DFT results

Q: What does r2SCAN+rVV10 give for wurtzite-type AlN containing Si at 6.25% of cation sites and charge-balancing cation vacancies at 2.08% of cation sites (ε = -3% (biaxial), (0001) film, Al₄₄Si₃N₄₈ SQS supercell, collective wurtzite-to-wurtzite inversion via the layered-hexagonal geometry)?
A: The average displacement of the anions with respect to the cations is 1.279 Å and the Z* of an anion averaged over its travel is -2.91 e.